First-principles data

r²SCAN+rVV10 gives the (001) Na2Ti8Os5Rh4 surface in I4/mmm a surface energy of 0.26 J/m2. r²SCAN+rVV10 predicts that the (10-10) Pt2Ga3 surface in P-3m1 has a surface energy of 1.36 J/m2. r2SCAN predicts that the (111) orthorhombic W2C surface has a surface energy of 2.82 J/m2. r2SCAN predicts that the (112) AcInSi surface in Imma has a surface energy of 0.74 J/m2. r2SCAN predicts that the (0001) TiAsSeS surface in P-3m1 has a surface energy of 0.05 J/m2. r²SCAN+rVV10 predicts that the (10-12) LaCuPb surface in P63/mmc has a surface energy of 1.00 J/m2. r²SCAN+rVV10 predicts that the (112) LaGeTe surface in I4/mmm (remark: perhaps lowered by a distortion) has a surface energy of 0.30 J/m2. r²SCAN+rVV10 predicts that the (0001) TcRh surface in P-6m2 has a surface energy of 2.97 J/m2. r2SCAN predicts that the (111) surface of rock-salt InSe in Fm-3m (another cut) has a surface energy of 0.11 J/m2. r2SCAN gives the (11-21) surface of LaPt2B in P6222 a surface energy of 1.33 J/m2. r²SCAN+rVV10 predicts that the (111) cubic spinel ZnIn2S4 surface (another cut) (remark: may be polar) has a surface energy of 0.93 J/m2. r2SCAN predicts that the (110) surface of TaGa3 in I4/mmm has a surface energy of 1.27 J/m2. PBE predicts that the (111) YOs2 surface in Fd-3m (another cut) has a surface energy of 2.10 J/m2. r2SCAN predicts that the (110) BaRu4B4 surface in P42/n (another cut) has a surface energy of 1.55 J/m2. r²SCAN+rVV10 gives the (211) La2P surface in Fm-3m a surface energy of 1.07 J/m2. r²SCAN+rVV10 predicts that the (20-21) NiAs-type ScTe surface has a surface energy of 0.91 J/m2. r²SCAN+rVV10 gives the (001) CsSi3P3 surface in P2/m a surface energy of 0.33 J/m2. r2SCAN predicts that the (111) HfZr2 surface in Cmcm has a surface energy of 2.01 J/m2. r²SCAN+rVV10 gives the (110) B2 RhIn surface a surface energy of 1.46 J/m2. r2SCAN gives the (10-10) surface of BaRh2 in P63/mmc a surface energy of 0.81 J/m2. r2SCAN predicts that the (041) Sc2Ni2Pb surface in Cmmm (no spin) has a surface energy of 1.24 J/m2. r²SCAN+rVV10 gives the (111) Li5Pd8Bi3 surface in Pm-3m a surface energy of 1.10 J/m2. r²SCAN+rVV10 gives the (111) LiY2Ru surface in Fm-3m (another cut) a surface energy of 1.25 J/m2. r2SCAN predicts that the (021) β-MgSO4 surface has a surface energy of 0.58 J/m2. r2SCAN predicts that the (101) surface of CaNiSi in Pnma (no spin) has a surface energy of 0.66 J/m2. r2SCAN gives the (031) surface of LaPtGe in Pmmn a surface energy of 1.13 J/m2. r2SCAN predicts that the (2-1-13) Chevrel-phase TlMo6Se8 surface has a surface energy of 0.36 J/m2. r2SCAN predicts that the (111) surface of ZrCuAu2 in Fm-3m has a surface energy of 1.39 J/m2. PBE gives the (001) surface of MgCd in Pmma a surface energy of 0.52 J/m2. r2SCAN predicts that the (110) LiAlSi2N4 surface in I-4 has a surface energy of 3.08 J/m2. r2SCAN predicts that the (10-14) alpha-NaCoO2 surface (no spin) has a surface energy of 1.13 J/m2. r2SCAN predicts that the (010) PrFeSi2 surface in P21/m has a surface energy of 1.22 J/m2.